Simulation summary

Measurements on BaAl2O4 (P63) find a density of 3.99 g/cm³. r2SCAN meta-GGA gives BaAl₂O₄ (space group P6₃22) a mass per unit volume of 4.07 g/cm^3, an E_hull (compound itself excluded from the hull) of -20 meV/atom and a cohesive energy of 6.26 eV per atom. DFT (PBEsol) predicts that Ag₉Au₂Sb (space group C2/m) has a mass per unit volume of 11.83 g/cm^3 and a N(EF) of 0.29 per eV per atom. In experiments on PtTe2 (moncheite, P-3m1), the density is 10.16 g/cm³. r2SCAN+D4 predicts that PtTe₂ (space group Pbca) has a mass per unit volume of 8.76 g/cm^3 and an E_hull (compound itself excluded from the hull) of 142 meV/atom. r2SCAN meta-GGA predicts that RhTaO₄ (space group Cmmm) has a mass per unit volume of 8.63 g/cm^3, a cohesive energy of 6.27 eV per atom and a N(EF) of 0.04 per eV per atom. Experiment gives HfSi2 (orthorhombic, Cmcm) a density of 8.03 g/cm³ (theoretical (X-ray) density). r2SCAN meta-GGA predicts that HfSi₂ (space group Cmmm) has a mass per unit volume of 7.90 g/cm^3, a cohesive energy of 5.69 eV per atom and a N(EF) of 0.265 per eV per atom. Experiment gives Mg2P2O7 (monoclinic, P21/c) a density of 3.058 g/cm³. r2SCAN meta-GGA gives thortveitite-type Mg₂P₂O₇ a mass per unit volume of 3.15 g/cm^3, an E_hull (compound itself excluded from the hull) of -20 meV/atom and a cohesive energy of 5.50 eV per atom. r2SCAN meta-GGA gives BaSeS (space group Cc) a mass per unit volume of 4.32 g/cm^3, an E_hull (compound itself excluded from the hull) of 18 meV/atom and a cohesive energy of 4.14 eV per atom. r2SCAN meta-GGA predicts that Rh₂Pt₂Au (space group I4/mmm) has a mass per unit volume of 17.45 g/cm^3, an E_hull (compound itself excluded from the hull) of 34 meV/atom, a cohesive energy of 5.10 eV per atom and a N(EF) of 1.01 per eV per atom. r2SCAN+D4 predicts that TaCu₃Po₂Te₂ (space group Cmm2) has a mass per unit volume of 8.09 g/cm^3 and an E_hull (compound itself excluded from the hull) of 4 meV/atom. Experimentally, LiInW2O8 (C2/c) has a density of 7.42 g/cm³ (X-ray density, X-ray diffraction). r2SCAN meta-GGA gives LiInW₂O₈ (space group C2/c) a mass per unit volume of 7.41 g/cm^3, an E_hull (compound itself excluded from the hull) of -37 meV/atom and a cohesive energy of 5.84 eV per atom. r2SCAN meta-GGA predicts that U2SiAs (space group C2/m) has a mass per unit volume of 10.09 g/cm^3, a cohesive energy of 5.39 eV per atom and a N(EF) of 0.534 per eV per atom. r2SCAN+rVV10 predicts that NbReO₆ (space group C2) has a mass per unit volume of 5.81 g/cm^3, an E_hull (compound itself excluded from the hull) of 17 meV/atom and a cohesive energy of 6.18 eV per atom.